{"compound": "gaseous ZrI2", "method": "PBE0-D3(BJ)", "remark": "a ground state's spin is unsure", "coordination bond length Zr-I, central atom to ligand [Å]": 2.711, "q(Zr) of the central atom, IAO [e]": 0.70, "q(Zr) of the central atom from Bader analysis [e]": 1.24}